DFT results

1. AgAl2AsSe2 in I-4m2, #119, temperature: 300, carriers: holes, doping: 19: DFT (r2SCAN) AMSET hole mobility along the second-best axis at 300 K 35 cm² V⁻¹ s⁻¹, relative contribution of polar optical phonons to hole scattering in the pure crystal at 300 K 92 %, inverse hole lifetime due to polar phonons in the impurity-free crystal at 300 K 48.1 per ps, hole mobility at p = 10¹⁹ cm⁻³ and 300 K (AMSET) 24 cm² V⁻¹ s⁻¹, electrical conductivity σ computed with AMSET for 10¹⁹ cm⁻³ hole doping at 300 K 39 S/cm, maximum p-type thermoelectric figure of merit at 300 K (assumed κL) 0.31
2. La2YbRu2 in Cmmm, #65: DFT-PBE net spin moment 0.0 μB per atom